DFT results

Q: What does r2SCAN meta-GGA give for Au8MgMn2 (space group C2/m)?
A: The Mn-3d N(EF) per eV per Mn atom is 0.30 and the Au-5d N(EF) per eV per Au atom is 0.060.